First-principles data

DFT (r2SCAN) run on Hg3ZnTe4 in Amm2, neutral tellurium vacancy (next to 4 Hg), 32-site supercell finished: calculated widest DOS gap near the Fermi level EF = 0.684 eV, calculated electronic gap between occupied and empty levels = 0.684 eV
SG4 run on FrRb2Br3 (10-10) surface in P-3m1, d_slab = 4.3 Å (remark: doubtful: it includes the strain energy of another functional's geometry) finished: E_surf = 0.17 J m⁻²
HSE12s run on NiAlGe in F-43m finished: density of states N(E) averaged over approximately EF ± 0.4 eV = 0.264 states/eV per atom
hybrid DFT (HSE06) run on PdTeSe (010) surface in P2_1/m, d_slab = 7.8 Å finished: calculated energy gap = 0.00 eV
HSEsol run on NiAg2Cu4 (11-20) surface in R3m, d_slab = 6.6 Å finished: density of states N(E) averaged over approximately EF ± 0.2 eV = 0.249 states/eV per atom, spin polarization near EF = 7.30 %, maximum local spin moment = 0.971 Bohr magnetons
DFT (r2SCAN) run on Sc3Ga3Al2N8 in Cmm2, Cd substituting for Al (site 2 of 2), 1 in 4 finished: cell spin magnetic moment = 1 Bohr magnetons, maximum local spin moment = 0.261 Bohr magnetons
DFT (PBEsol) run on Zr2Ni2Sn in P42/mnm, neutral Sn vacancy, 40-atom cell finished: density of states N(E) averaged over approximately EF ± 0.4 eV = 0.658 states/eV per atom
DFT (PBEsol) run on c-diindium trioxide, ruthenium substituting for indium (site 1 of 2), 1 out of 16 finished: substitutional energy = 2.72 eV
DFT (r2SCAN) run on hcp Co in P63/mmc, Sn substituting for Co, 1 in 36 finished: density of states N(E) averaged over approximately EF ± 0.4 eV = 0.835 states/eV per atom, spin polarization near EF = -66.64 %, maximum local spin moment = 1.868 Bohr magnetons
r2SCAN+rVV10 run on Ti2CrIr2CoGa2 in P-4m2, copper substituting for chromium, 1 out of 4 finished: density of states N(E) averaged over approximately EF ± 0.4 eV = 0.357 states/eV per atom, spin polarization near EF = 13.59 %, cell spin magnetic moment = 13.89 Bohr magnetons, maximum local spin moment = 3.249 Bohr magnetons
DFT (r2SCAN) run on Pd2SeS in P42 finished: ΔH_mix relative to PdSe (P42/m) and PdS (P42/m) = 23.43 meV per atom
DFT (PBEsol) run on MgLaAg2 (10-10) surface in P6_3/mmc, d_slab = 12.5 Å finished: E_surf = 1.20 J m⁻²
hybrid DFT (HSE06) run on Ta4FePt in P4/mcc, (101) surface, 7.9 Å film finished: density of states N(E) averaged over approximately EF ± 0.2 eV = 0.602 states/eV per atom
hybrid DFT (HSE06) run on CaCuAl in Pnma, (100) surface, 14.0 Å film finished: calculated energy gap = 0.00 eV
DFT (PBEsol) run on WO3 in P63/mcm, neutral O vacancy (next to 1 W), 24-atom cell, O-rich finished: formation energy = 4.44 eV
DFT (r2SCAN) run on hexagonal YGaO3 in P63cm, P substituting for O (site 3 of 4), 1 in 18 finished: substitutional energy = 7.43 eV